Compound & Symmetry & System & Functional & Remark & Result \\
\hline
rhombohedral BaSrPtGe & R3m, rhombohedral & Al incorporated on the Ge sublattice, 1 in 7 & r²SCAN+SOC & - & density of states within about 0.4 eV of the Fermi level 0.734 states/eV per atom \\
trigonal TiAl & P3m1, trigonal & Hf incorporated on the Ti sublattice (site 1 of 5), 1 in 20 & r²SCAN-L & - & density of states within about 0.4 eV of the Fermi level 0.866 states/eV per atom \\
triclinic Ca₅In & P-1, triclinic & - & r²SCAN+SOC & - & density of states within about 0.4 eV of the Fermi level 0.821 states/eV per atom \\
tetragonal MgGeAs₂ & I-42d, tetragonal & In incorporated on the Ge sublattice, 1 in 8 & vdW-DF3-opt1 & - & substitution energy 0.43 eV \\
orthorhombic Ti₅Ru₆Sb & Immm, orthorhombic & neutral vacancy on the Ru sublattice (next to 6 Ru, 2 Sb and 6 Ti), 24-atom cell, from the pure elements & MACE-MPA-0 (machine-learned potential) & - & formation energy 1.62 eV \\
tetragonal TiPtAuCu(1 0 0) slab & I-4m2, tetragonal & 7.8 Å film & PET-MAD-S 1.6 (machine-learned potential) & - & surface energy 1.87 J/m² \\
orthorhombic MnGa₂SbO₈ & Cmmm, orthorhombic & - & r²SCAN+rVV10 & doubtful: the average over energy may be far from the value at the Fermi level itself, and can even change the other way & density of states within about 0.4 eV of the Fermi level 0.257 states/eV per atom \\
La₅ScZn₄ & - & (110) thin film, about 8 Å thick, with Cu for the outermost Zn & r2SCAN & - & density of states within about 0.2 eV of the Fermi level 1.160 states/eV per atom \\
orthorhombic Sn₃Si₆C(0 1 0) slab & Imm2, orthorhombic & 5.9 Å film & HSE06 & doubtful & work function 4.71 eV \\
K2AgCoH6 & P-3m1 & (11-20) surface, 11.2 Å film & r²SCAN+rVV10 & - & ionization energy 3.75 eV \\
monoclinic Pb₄S₂SeTe & Pm, monoclinic & neutral vacancy on the Te sublattice, 32-atom cell, from the pure elements & LDA & doubtful: it includes the strain energy of another functional's geometry & formation energy 1.88 eV \\
cubic DyH₂ & - & - & LDA & - & density of states within about 0.2 eV of the Fermi level 3.728 states/eV per atom; mean Fermi velocity 0.505 10⁵ m/s; spin polarisation near the Fermi level -93.50 %; largest spin moment on one atom 4.694 μB \\
tetragonal SrRuSn₃ & I4mm, tetragonal & Ga incorporated on the Sn sublattice (6-fold site), 1 in 15 & r²SCAN+rVV10+SOC & doubtful: it includes the strain energy of another functional's geometry & substitution energy 0.06 eV \\
SrCaRuGa & Pm & - & r2SCAN & - & density of states within about 0.4 eV of the Fermi level 0.640 states/eV per atom; energy of mixing from Sr2RuGa and Ca2RuGa in the R3m structure 3.684 meV/atom \\
tetragonal CdHgSiSe₄ & I-4, tetragonal & - & r2SCAN & - & volume 26.5 Å³ per atom \\
hexagonal CaAg₃Ga₂ & P6/mmm, hexagonal & Al incorporated on the Ga sublattice, 1 in 12 & PBEsol & - & substitution energy -0.04 eV \\
Y3NiSn5 & P-62m & - & MACE-MPA-0 (machine-learned potential) & doubtful: the cell is unstable against strain in DFT & elastic constant C44 24.80 GPa; Poisson's ratio (Hill average) 0.420 \\
trigonal HfZr₃STe₇ & P3m1, trigonal & - & r²SCAN+D3(BJ) & - & density of states within about 0.4 eV of the Fermi level 0.235 states/eV per atom \\
monoclinic Sc₆Pd₅In & C2/m, monoclinic & neutral vacancy on the Pd sublattice (site 3 of 3), 24-atom cell, from the pure elements & r2SCAN & - & formation energy 2.26 eV \\
tetragonal Zn₃Al(1 1 0) slab & P4/mmm, tetragonal & 9.8 Å film & HSE06 & doubtful & work function 4.49 eV \\
tetragonal SrAg₆Sn₂ & P4/mmm, tetragonal & neutral vacancy on the Sr sublattice, 36-atom cell & r2SCAN & - & density of states within about 0.4 eV of the Fermi level 0.315 states/eV per atom \\
tetragonal Ta₂Se & P4/nmm, tetragonal & - & HSE06+D3(BJ) & - & density of states within about 0.4 eV of the Fermi level 0.488 states/eV per atom \\
tetragonal Al₃P₂Sb & I-4m2, tetragonal & Ge incorporated on the Al sublattice (next to 2 P and 2 Sb), 1 in 15 & r2SCAN & - & substitution energy 1.82 eV \\
monoclinic Sr₄NiPd₃Se₈ & C2/m, monoclinic & - & SevenNet-0 (machine-learned potential) & - & volume 26.1 Å³ per atom \\